Calculated properties

ZnCu3Te4 (0001) in P-3m1, trigonal | PBE | WF 4.96 eV
AcIn3 in Pm-3m, (211) surface | r2SCAN+rVV10 | WF 3.51 eV
MgNi2Sb in Fm-3m, (110) surface, no spin | r2SCAN+rVV10 | WF 4.17 eV
PdMg2La (0 1 0) in Cmcm, orthorhombic | r2SCAN+rVV10 | WF 2.82 eV